Calculated properties

Compound, Symmetry, Method, Calculated VBM–CBM gap [eV]
ThMgAlH, P-6m2, r²SCAN, 0.00
KNa₂VO₄, P2₁/m, r²SCAN, 4.26
Y₂HfN₃, Immm, r²SCAN, 0.00
ZnBr₂, I-42d, GW (G₀W₀@r2SCAN), 5.76
Au₃PbSi, Amm2, GGA-PBEsol, 0.00
CsAuSe, Cmcm, HSE, 2.58
GaTeCl, Pnnm, HSE06+D3, 3.03
KPbCoO4, P2/c, HSE, 2.84